KAg2SbBr6 (space group R3) by HSE06 -> computed least direct gap 3.29 eV, computed band gap with spin-orbit coupling 3.10 eV, computed least direct gap with spin-orbit coupling 3.15 eV
LaMoO4Br (space group Pc) by HSE06 -> computed least direct gap 3.11 eV, computed band gap with spin-orbit coupling 3.03 eV
trigonal MnPdTeO₆ (space group P3̄1c, No. 163) by r2SCAN+U -> computed least direct gap 1.56 eV, computed band gap with spin-orbit coupling 1.54 eV
Li2YSbS4 (space group Imma) by r2SCAN -> computed least direct gap 2.11 eV, computed band gap with spin-orbit coupling 1.80 eV
CsPa2Cl8 (space group P-1) by r2SCAN+rVV10 -> computed least direct gap 0.27 eV, computed band gap with spin-orbit coupling 0.18 eV
rhombohedral RbZn₂NpCl₈ (space group R3̄, No. 148) by HSE06 -> computed least direct gap 3.88 eV
monoclinic C₅H₉NO₂PbS (space group P2₁, No. 4) by HSE06 -> computed least direct gap 4.39 eV, computed band gap with spin-orbit coupling 3.70 eV, computed least direct gap with spin-orbit coupling 3.78 eV
triclinic Na₂Zn(SeO₄)₂·2H₂O (space group P1̄, No. 2) by HSE06 -> computed least direct gap 5.63 eV, computed band gap with spin-orbit coupling 5.45 eV
orthorhombic BaCa₂MgTe₄ (space group Cmcm, No. 63) by HSE06 -> computed least direct gap 2.37 eV, computed band gap with spin-orbit coupling 1.86 eV, computed least direct gap with spin-orbit coupling 2.25 eV
MgTaNbO6 (space group P-31c) by HSE06 -> computed least direct gap 5.00 eV, computed band gap with spin-orbit coupling 4.80 eV, computed least direct gap with spin-orbit coupling 5.00 eV
LiCoGeO4 (space group Imma) by r2SCAN+U -> computed least direct gap 3.27 eV
rhombohedral K₃Ce₃PaSe₈ (space group R3̄m, No. 166) by r2SCAN+rVV10 -> computed least direct gap 0.69 eV, computed band gap with spin-orbit coupling 0.53 eV